DFT results

## Ra2PbTeO6 [Fm-3m], Bi substituting for Pb, 1 in 4
r2SCAN+rVV10 results
remark: doubtful
ΔE_sub: 1.20 eV

## W2STe3 [Pmn21], Cl substituting for S, 1 in 4
HSE06 results
remark: doubtful: it includes the strain energy of another functional's geometry
ΔE_sub: 1.72 eV